Simulation summary

r2SCAN+rVV10 run on orthorhombic LaY2Sb [Cmcm] finished: La local moment = 0.23 Bohr magnetons